r2SCAN predicts that amorphous (ZrO₂)₀.₇₈₇(Al₂O₃)₀.₀₆₇(Nb₂O₅)₀.₀₅₆(SiO₂)₀.₀₉ (remark: a learned potential made the glass) has an εs of 20.696.

r2SCAN gives amorphous (Al₂O₃)₀.₄₁₈(SiO₂)₀.₅₈₂ (remark: a learned potential made the glass) an εs of 6.331.

r2SCAN gives amorphous Si₀.₆₃Al₀.₂₁Y₀.₁B₀.₀₆O₀.₇₉₇N₀.₆₇₉ (remark: a learned potential made the glass) an εs of 7.512.

r2SCAN gives amorphous (HfO₂)₀.₆₇₅(La₂O₃)₀.₃₂₅ (remark: a learned potential made the glass) an εs of 22.824.

r2SCAN predicts that amorphous Si₅₉C₃₀H₁₁ (mass density 2.535 g cm⁻³) (remark: a learned potential made the glass) has an εs of 14.949.

r2SCAN gives amorphous (SiO₂)₀.₆₇(ZnO)₀.₂₇(SrO)₀.₀₆ (remark: a learned potential made the glass) an εs of 6.208.

r2SCAN predicts that amorphous (Al₂O₃)₀.₄₁₈(TiO₂)₀.₄₄(SiO₂)₀.₁₄₂ (remark: a learned potential made the glass) has an εs of 11.665.

r2SCAN predicts that amorphous (SiO₂)₀.₅₉(GeO₂)₀.₄₁ (remark: a learned potential made the glass) has an εs of 4.654.

r2SCAN predicts that amorphous (ZrO₂)₀.₆₄(SiO₂)₀.₃₆ (remark: a learned potential made the glass) has an εs of 14.267.

r2SCAN gives amorphous Ta78Zn12Al10 oxide (remark: a learned potential made the glass) an εs of 16.534.

r2SCAN predicts that amorphous (SnO₂)₀.₅₈₅(In₂O₃)₀.₁₇(MgO)₀.₂₄₆ (remark: a learned potential made the glass) has an εs of 14.459.

r2SCAN predicts that amorphous Ge₂₆As₃₄Se₄₀ (remark: a learned potential made the glass) has an εs of 11.903.

r2SCAN gives amorphous B₆₀N₃₄H₆ (mass density 2.889 g cm⁻³) (remark: a learned potential made the glass) an εs of 10.208.

r2SCAN gives amorphous (ZrO₂)₀.₅₇₆(HfO₂)₀.₂₂(TiO₂)₀.₁₅₇(La₂O₃)₀.₀₄₇ (remark: a learned potential made the glass) an εs of 21.894.

r2SCAN gives amorphous Si94Al6 oxynitride with 85% N (remark: a learned potential made the glass) an εs of 7.612.

r2SCAN gives amorphous Si83Zr12La5 oxide (remark: a learned potential made the glass) an εs of 6.108.